First-principles data

When a lone Si ad-atom on Cu(111) is calculated with RPBE (remark: not checked against measurements), the adatom adsorption energy, E_ads = E(slab+atom) − E(slab) − E(atom) is -3.463 eV. We ran B2GP-PLYP-D3(BJ)//ωB97X-D3(BJ) on gaseous MoCpCl(CO)2 (name: dicarbonylchloro(cyclopentadienyl)molybdenum) (remark: a ground state's spin is unsure) and found that its triplet energy relative to the singlet (without ZPE) is 0.27 eV. We ran PBEsol ΔSCF on r²SCAN geometries on a H interstitial neighboring a H interstitial in zinc-blende Si0.5Ge0.5 (an ordered alloy, charge 0, atom: Si with 4 Ge at 2.39 to 2.43 Å, 2.2 Å from the defect) (remark: such values missed their lab check; one k-point can split like atoms by about 0.3 eV; the frozen core may make Si's shifts 10 to 20% too large) and found that its ΔE_B(Si 2p) relative to the perfect crystal is 0.03 eV. When interstitial Ru in cubic Y2O3 [Ia-3] is calculated with r2SCAN (remark: the spin is unsure; a lower state may be missing), the N_unpaired (q = -2) is 0.0, the Ru site-projected magnetic moment inside the PAW augmentation sphere, defect charge +5 is 1.93 μB, the Ru site-projected magnetic moment inside the PAW augmentation sphere, defect charge +4 is 1.41 μB, the Ru site-projected magnetic moment inside the PAW augmentation sphere, defect charge +3 is 0.83 μB, the Ru site-projected magnetic moment inside the PAW augmentation sphere, defect charge +1 is 0.84 μB and the Ru site-projected magnetic moment inside the PAW augmentation sphere, defect charge 0 is 1.76 μB. When MoO2Cl2 adsorbed on a full inhibitor layer of pivalic acid (bound by tBuCOOH + NH2* → C5H9O2* + NH3; 3.4 per nm²), less one molecule per cell, on amorphous Si3N4 with surface densities of 4.3 NH2 and 4.3 NH per nm² (1.16 nm² periodic slab, gas held at 10 Pa) is calculated with transition-state theory on rev-vdW-DF2//r²SCAN+rVV10 (remark: not checked against measurements; one patch of a glass that a learned potential made; the slab has a lower form; with estimated vibrations), the log10 of the equilibrium fractional coverage by the intact molecule at 400 °C, ignoring reactions is -8.7. We ran LAK on r²SCAN geometries on an O atom (bonded to 3 Ga; 2.12 Å from the defect) at an O vacancy (charge +2; the missing O was bonded to 2 Ga and 1 Zn; nearest metals Ga at 2.0 Å, Zn at 2.4 Å, Ga at 2.9 Å, Ga at 3.0 Å and Ga at 3.1 Å) in amorphous gallium-zinc oxide (5:1 Ga:Zn) (remark: such values missed their lab check; a learned potential made the glass; includes a lasting rearrangement of the glass) and found that its ¹⁷O C_Q is 4.41 MHz. We ran PBEsol on HSE06 geometries on a Li dopant on a Ga site in wurtzite GaN [P63mc] (charge +1, spin 3/2, about Cs symmetry, nucleus: Ga with 4 N at 1.93 to 1.95 Å, 1.95 Å from the atom with the most spin, mean of 2 alike) (remark: a lower, rearranged state exists; the ground state is unsure; the isotropic part lacks core polarization) and found that its Fermi contact term for ⁶⁹Ga is -25.6 MHz and its b(⁶⁹Ga) (axial hf term, A∥ = a + 2b) is 0.83 MHz. When an Al dopant on a Ge site in alpha-GeTe is calculated with DD-RSH-CAM (remark: spin-orbit coupling matters here, and is left out; a charge may not be stable; this method missed its lab check), the ε(1+/0) − E_v is 0.11 eV, the E_c − ε(1+/0) is 0.43 eV, the ε(0/1-) − E_v is 0.23 eV and the E_c − ε(0/1-) is 0.31 eV. When gaseous GaCl3(NHMe2) (name: trichloro(dimethylamine)gallium) is calculated with binary-encounter-Bethe (BEB) theory on Hartree-Fock orbitals with an ωB97M-V threshold (remark: not checked against measurements), the electron-impact ionisation rate coefficient for Maxwellian electrons at kT = 2 eV is 2.8e-16 m³/s, the electron-impact ionisation rate coefficient for Maxwellian electrons at kT = 3 eV is 2.8e-15 m³/s, the electron-impact ionisation rate coefficient for Maxwellian electrons at kT = 5 eV is 2.2e-14 m³/s and the electron-impact ionisation rate coefficient for Maxwellian electrons at kT = 10 eV is 1.2e-13 m³/s. We ran r²SCAN+rVV10//rev-vdW-DF2 on the reaction TiI4* + SiI3* → TiI3* + SiI4* on Si-terminated C49-TiSi2(021) (axes a < c < b) (remark: this method puts whole depositions too far uphill; the surface itself rearranges; an adsorbate has partly split) and found that its reaction energy for separately adsorbed reactants and products is 1.11 eV. We ran HISS on a Ru interstitial in corundum (Al2O3) (net magnetization 2 μB (q = +4), 1 μB (q = +3)) (remark: the same atoms are lower as another defect; it has rearranged away from the named sites; an unsure charge correction; such values missed their lab check) and found that its vertical luminescence energy for conduction-band electron capture, initial defect charge +4 is 6.88 eV, its vertical defect-to-conduction-band transition energy, initial charge +3 is 9.15 eV, its vertical luminescence energy for valence-band hole capture, initial defect charge +3 is 0.29 eV and its optical ionization energy (vertical) for hole detrapping from charge +4 is 2.56 eV. When yttrium replacing zirconium paired with a vacancy of oxygen at the 180-degree domain wall on (010) in polar orthorhombic (Pca21) ZrO2 (unreversed tetragonal mode, in-register polar layers, q = +1, pair at nonpolar parent positions (0, 0, 0) and (-0.25, -0.25, -0.25), O site (CN = 3), A_DW = 54 Å² per pair) is calculated with r²SCAN+rVV10 (remark: not checked against measurements; the defect's form is only metastable; uncorrected for its images' field, which can attract the wall), the unsigned energy difference of the defect between the two domains is 0.049 eV. We ran LDA on wurtzite AlN with oxygen substituted on 6.25% of anion sites and a compensating cation-vacancy concentration of 2.08% of cation sites ((0001) film under -2% biaxial epitaxial strain, Al47N45O3 cell) (remark: not checked against measurements) and found that its static relative permittivity ε_r normal to c at constant strain is 7.61 and its static dielectric tensor component ε_33 at fixed strain is 9.15. When the aqueous cleavage of the Sn-O bond of Sn(CH3)(OH)2-OSn(OH)2CH3 (a cluster model of a tin-oxo resist) by water (helped by NH3) (hydrolysis reaction, 3 additional explicit waters, etchant concentration 1 mol/L) is calculated with PBE0-D3(BJ)/SMD//B3LYP-D4 (remark: this method missed its lab check; the change with temperature is unreliable; rough, as its top isn't a saddle; the metal has fewer neighbors than in many solids, so may react far more easily than its film; the metal may hold too few waters; ωB97M-V's barriers on metals are below measured ones; forms with a further bridge, which can be much lower, were left out), the base-10 logarithm of the per-bond Eyring rate in s⁻¹ at 80 °C and an etchant concentration of 1 mol L⁻¹ is 9.8. When the gas-phase oxidative-addition pathway from Ru(CH2CHCHCH2)(CO)2 + Si2H6 to Ru(CH2CHCHCH2)(SiH3)2(CO)2 is calculated with ωB97X-D3(BJ), the activation entropy at 298 K and 1 bar relative to the separated reactants on the singlet surface is -179.7 J/(mol K) and the zero-point energy of the singlet transition state relative to the separated reactants is 6.0 kJ mol⁻¹. We ran r2SCAN on an O atom (bonded to 2 In and 2 Zn; 3.64 Å from the defect) at interstitial H (charge +1; as a hydroxyl; nearest metals Zn at 2.5 Å, In at 2.6 Å, Ga at 2.6 Å, In at 3.3 Å and Ga at 3.4 Å) in amorphous In-Ga-Zn oxide (In:Ga:Zn = 4:2:3) (remark: such values missed their lab check; a learned potential made the glass; includes a lasting rearrangement of the glass) and found that its ¹⁷O C_Q is -2.60 MHz and its quadrupole asymmetry parameter η is 0.08. When the gas-phase reaction MoO2Cl2(NH3) → MoO2Cl2 + NH3 is calculated with CCSD(T)//PBE0-D3(BJ), the bond-breaking enthalpy at 298 K is 68.0 kJ mol⁻¹. When a surface Mo atom (bonded to 10 Mo, and to C and Si of the adsorbate; 0.2 Å above the adsorbate-free surface's top heavy atom) beside reacted SiMe2(NMe2)2 (split into C5H15N2Si (on Mo) and CH3 (on Mo)) on bare Mo(110) (coverage 0.89 per nm²) is calculated with r²SCAN on r²SCAN+rVV10 geometries (remark: other products may be lower), the Bader atomic charge q(Mo) in the electronic ground state is 0.26 e and the Bader charge on core-ionised Mo, counting the hole's positive charge is -0.23 e. When the recoil ejection of OH from the surface of α-cristobalite SiO2(101) with 4.9 single silanols per nm² (recoil group: whole OH, direction: outward normal, surface attachment: 1 O-Si bond, depth of group's O below highest atom: 0.18 Å, cell: 1.63 nm², temperature: 0 K) is calculated with PBEsol on r²SCAN geometries (remark: not checked against measurements), the energy to remove a neutral OH fragment to infinity without any relaxation is 6.46 eV. When C on Si's site next to N on C's site in 4H-SiC [P63mc] (4H polytype, charge +1, on the Si site with 4 C at 1.88 to 1.89 Å and the C site with 4 Si at 1.88 to 1.90 Å, atom: Si with 1 N at 1.78 Å and 3 C at 1.87 to 1.89 Å, 1.8 Å from the defect) is calculated with r²SCAN ΔSCF (remark: such values missed their lab check; the frozen core may make Si's shifts 10 to 20% too large), the Si 2p BE shift referenced to the same crystallographic site in the pristine host is 0.64 eV, the ΔE_B(Si 2p) relative to the perfect-crystal Si site average is 0.62 eV, the Si 2p BE shift due to initial-state effects, relative to the same lattice site in the pristine bulk is 0.55 eV and the final-state term of the Si 2p CLS (referenced to the equivalent site in the defect-free bulk) is 0.09 eV. When the reaction Mg* + Cl* + H2O(g) → Mg(OH)* + HCl(g) at a top Mg atom (originally bonded to 5 Cl) on (10-14) surface of MgCl2 (1.56 nm² surface cell) is calculated with rev-vdW-DF2//r²SCAN+rVV10 (remark: not checked against measurements), the energy change on ligand uptake is -0.01 eV. We ran transition-state theory on ωB97M-V//r²SCAN+rVV10 on the reaction O-H* + Hf(MeCp)2Me2 → O-Hf(MeCp)2Me* + CH4 (Hf(MeCp)2Me2 = dimethylbis(methylcyclopentadienyl)hafnium) at a full inhibitor layer of bis(dimethylamino)dimethylsilane (bound by SiMe2(NMe2)2 + H* → SiC4H12N* + C2H7N; 1.7 per nm²) on amorphous HfO2 with 6.7 OH/nm² (1.19 nm² periodic slab, gas held at 10 Pa) (remark: not checked against measurements; crowded by its periodic images; one patch of a glass that a learned potential made; with estimated vibrations) and found that its Arrhenius activation energy of the reaction from the adsorbed state at 250 °C is 1.62 eV and its decadic logarithm of the rate coefficient in s⁻¹ for reaction out of the adsorbed state at 250 °C is -4.3. We ran ωB97M-V/SMD//B3LYP-D4 on the aqueous cleavage of the In-O bond of In(OH)2(H2O)-OZn(OH)(H2O)2 (a cluster model of an oxide of In, Ga, Zn or Sn, such as IGZO or ITO) by oxalic acid (3 further explicit waters, etchant at 1 mol/L, a path on which the metal first binds the new group) (remark: this method missed its lab check; the metal has fewer neighbors than in many solids, so may react far more easily than its film; the metal may hold too few waters; ωB97M-V's barriers on metals are below measured ones; forms with a further bridge, which can be much lower, were left out) and found that its gas-phase electronic contribution to the activation free energy at 25 °C is 41.2 kJ mol⁻¹, its solvation part of ΔG_act (continuum model, T = 25 °C) is 12.9 kJ mol⁻¹, its zero-point energy contribution to the Gibbs free energy of activation at 25 °C is -8.1 kJ mol⁻¹, its thermal enthalpy contribution to ΔG‡ at 25 °C is 0.8 kJ mol⁻¹ and its −TΔS contribution to ΔG‡ at 25 °C is -3.3 kJ mol⁻¹. We ran rev-vdW-DF2 on atomic I adsorbed on Ni-terminated δ-Ni2Si(100) (axes b < a < c) (remark: this method missed its lab check) and found that its binding energy to the surface (negative if bound) is -3.11 eV and its E_form using HI gas and H2 gas as references is -1.99 eV. When Ru at an Ta site in a-Ta75Si25 (site average) is calculated with RPBE on r²SCAN geometries (remark: not checked against measurements; a learned potential made the glass), the E_f of the substitutional defect relative to bulk Ru and bulk Ta is -0.70 eV. We ran rev-vdW-DF2 on the reaction (Cp)* → CHCHCHCHCH* on Al-terminated θ-CuAl2(001) (remark: not checked against measurements) and found that its reaction energy for separately adsorbed reactants and products is 0.06 eV. When gaseous SbO2⁻ (singlet, anion of: antimony dioxide) is calculated with ωB97X-D3(BJ), the Sb(center)–O(ligand) distance is 1.838 Å and the θ_O-Sb-O is 111 degrees. We ran RPBE on Al on a lattice site in bcc Nb (remark: the same calculation in PBEsol missed its lab check) and found that its relaxation volume is -2.4 Å³, its rate of change of formation energy with (110) in-plane biaxial tensile strain is 13 meV/% and its strain coefficient of the formation energy for uniaxial stress along [100], tension positive is 7 meV/%. We ran transition-state theory on optB88-vdW//r²SCAN+rVV10 (no better than guessing on published processes) on the initial uptake of HfI4 after the inhibitor acetic acid (100 Pa; a full layer wherever it stays) on bare W(110) versus amorphous SiO2 with 4.1 OH per nm² (precursor at 10 Pa) (remark: r2SCAN+rVV10 missed its lab check on sticking probabilities; first steps on ideal surfaces, not a film's selectivity; one patch of a glass that a learned potential made; the reference surface relaxed to a lower form; the slab has a lower form; this approach missed its lab check on selectivity; uptake on SiO2 may be too high; uptake on W(110) may be too low) and found that its log10[uptake rate on W(110) / uptake rate on SiO2] at 150 °C is -52.8. When an isolated neutral N–Cs atom pair (μ < 0 if Cs is δ−, lowest-energy electronic solution found) is calculated with scalar-relativistic r²SCAN, the dipole moment at R = 1.1 Å is 2.03 D, the dipole moment at R = 1.2 Å is 2.89 D, the dipole moment at R = 1.3 Å is 3.56 D, the dipole moment at R = 1.4 Å is 4.05 D, the dipole moment at R = 1.5 Å is 4.47 D and the dipole moment at R = 1.6 Å is 4.85 D. We ran r²SCAN on r²SCAN+rVV10 geometries on the reaction Si-F + HBr → Si-Br + HF of one molecule with one Si-F bond in fluorinated silicate glass (SiOF) containing 7 at.% F (Si36F8O68 cell) (minimum from a search over such bonds) (remark: barely checked against measurements; the glass is a bond-switching model; probably about 0.2 eV too low, to judge by coupled cluster on molecules) and found that its transition-state energy relative to the gas-phase molecule and pristine glass is 1.66 eV. When vacancy-trapped nitrogen in Fe [Im-3m] (FM, equilibrium vacancies, p(NH3) = p(H2) = 1 bar, compound formation neglected) is calculated with r²SCAN on rescaled RPBE geometries (remark: not checked against measurements; this functional tends to overestimate metals' moments), the log10 of the equilibrium concentration of dissolved N in atoms per host atom at 100 °C is -25.5, the log10 of the equilibrium concentration of dissolved N in atoms per host atom at 400 °C is -13.2 and the log10 of the equilibrium concentration of dissolved N in atoms per host atom at 800 °C is -7.3.